Computed values

[r²SCAN ΔSCF] m-HfO₂, C at an interstitial site (Cᵢ), charge +2, atom: C with 2 O at 1.32 to 1.34 Å and 2 Hf at 2.35 to 2.62 Å, part of the defect (remark: such values missed their lab check; less sure, as charge may have moved towards the hole): C 1s core-level binding energy shift relative to interstitial C in charge state +4 = -3.51 eV, final-state relaxation contribution to the C 1s BE shift (reference: C interstitial at charge +4) = -0.45 eV